Computed values

* HfSiC2 (space group R3m, no. 160), neutral V_Si defect, 28-atom supercell: DFT (PBE) mean outward displacement of first-shell atoms from the defect site 0.447 Å, largest displacement magnitude among host-lattice atoms 0.544 Å
* ordered Ge0.75Si0.25O2 (space group C2/m, no. 12), neutral Ge_Si defect, 48-atom supercell: r2SCAN meta-GGA mean outward displacement of first-shell atoms from the defect site 0.073 Å, largest displacement magnitude among host-lattice atoms 0.082 Å
* Ta3TiC4 (space group Cmmm, no. 65), neutral V_Ti defect, 32-atom supercell: r2SCAN meta-GGA mean outward displacement of first-shell atoms from the defect site 0.066 Å, largest displacement magnitude among host-lattice atoms 0.130 Å
* alpha-quartz silica, neutral V_Si defect, 27-atom supercell: DFT (PBEsol) mean outward displacement of first-shell atoms from the defect site -0.151 Å, largest displacement magnitude among host-lattice atoms 0.533 Å
* In4AsSb3 (space group R3m), neutral In vacancy (site 4 of 4), 32-atom cell: DFT (PBEsol) mean outward displacement of first-shell atoms from the defect site -0.435 Å, largest displacement magnitude among host-lattice atoms 0.445 Å
* HfSnSi2O8 (space group I-4m2, no. 119), neutral Sn_Si defect (site 2 of 2), 36-atom supercell: DFT (PBE) mean outward displacement of first-shell atoms from the defect site 0.227 Å, largest displacement magnitude among host-lattice atoms 0.410 Å
* antiferrodistortive strontium titanate, neutral V_Sr defect, 30-atom supercell: DFT (PBE) mean outward displacement of first-shell atoms from the defect site 0.045 Å, largest displacement magnitude among host-lattice atoms 0.228 Å
* vanadium aluminum carbide MAX phase (space group P63/mmc, no. 194), neutral Al_V defect, 32-atom supercell: r2SCAN meta-GGA mean outward displacement of first-shell atoms from the defect site 0.031 Å, largest displacement magnitude among host-lattice atoms 0.043 Å